With BEEF-vdW, we obtain for tetragonal CaCdGa3 (#119) a lowest optical phonon at the zone centre (negative if imaginary) of 11.49 cm⁻¹.

With DFT (PBEsol), we obtain for AuGaSnS4 (I-4) (remark: doubtful) a mean electronic relative permittivity of 9.215 and a long-wavelength refractive index (mean over directions) of 3.036.

With DFT (r2SCAN), we obtain for tetragonal MoNi (#123) (using the MoIr cell parameters) (remark: doubtful: the cells may be in different spin or electronic states, so their differences needn't come from the stated change) a resistivity times mean free path, ρλ (in the basal plane) of 6.174 10⁻¹⁶ Ω m² and a resistivity times mean free path, ρλ (along c) of 9.819 10⁻¹⁶ Ω m².

Calculations on Ga2At3 (I41/amd) with DFT (r2SCAN) (remark: without LO-TO splitting) yield a highest zone-center phonon of 107 cm⁻¹.

Calculations on Cd4HgTe5 (I-4) with DFT (r2SCAN) (remark: without LO-TO splitting) yield a highest zone-center phonon of 149 cm⁻¹.

With DFT (r2SCAN), we obtain for orthorhombic Al3PAs2 (#44) ((001) biaxial strain, ε = +1.5%) a longest distance from P to its first shell of neighbours of 2.405 Å and a strain normal to the (001) plane of -1.468 %.

Calculations on tetragonal Y2Sc2CSb2 (#139) with DFT (r2SCAN) yield a resistivity from phonons at 300 K (in the basal plane) of 72.56 μΩ cm, a resistivity from phonons at 300 K (along c) of 103.7 μΩ cm, an electron-phonon coupling constant λ of 0.549 and an electrons' mean free path at 300 K of 2.392 nm.

Calculations on tetragonal MgSnBi2 (#122) with PET-OMAD-S (machine-learned potential) yield a bulk modulus of 34 GPa.

With r2SCAN+D3(BJ), we obtain for trigonal BSF (#156) a lowest optical phonon at the zone centre (negative if imaginary) of 250.8 cm⁻¹, a mean lattice thermal conductivity at 300 K of 24.30 W/(m K), a lattice thermal conductivity across the c axis at 300 K of 35.17 W/(m K), a lattice thermal conductivity along the c axis at 300 K of 2.548 W/(m K) and a mean lattice thermal conductivity at 300 K with a single isotope of each element of 24.79 W/(m K).

With DFT (r2SCAN), we obtain for AgCu5 (P4/mmm) a lattice constant a of 2.669 Å, a lattice constant c of 10.48 Å, a density of 9.460 g/cm³, a mean distance to the nearest neighbour of 2.524 Å, a shortest distance from Cu to its first shell of neighbours of 2.493 Å and a longest distance from Cu to its first shell of neighbours of 2.735 Å.

Calculations on SiN2 (Pa-3) (+2% uniaxial strain along [111], other dimensions held) with DFT (r2SCAN) (remark: without LO-TO splitting) yield a highest zone-center phonon of 1005 cm⁻¹.

Calculations on In3Al2AsSb4 (R3m) (+1% biaxial strain in the (10-10) plane) with DFT (PBEsol) yield a lattice constant a of 4.433 Å, a lattice constant c of 54.92 Å, a density of 5.073 g/cm³, a mean distance to the nearest neighbour of 2.683 Å, a shortest distance from Al to its first shell of neighbours of 2.470 Å and a longest distance from Al to its first shell of neighbours of 2.716 Å.